First-principles data

r²SCAN+rVV10 gives La2PSe (Pmmn) an absorptive part of the interband relative permittivity at 3 eV of 5.3 and an absorptive part of the interband relative permittivity at 5 eV of 8.2.
r²SCAN+U predicts that V2O3F3 (P1) has an effective mass m_n* for electrons 9° away from [011] of 3.2 m_0, a m_e* (17° from [100]) of 5.5 m_0 and a conduction-band effective mass 26° off the ac-plane normal of 26 m_0.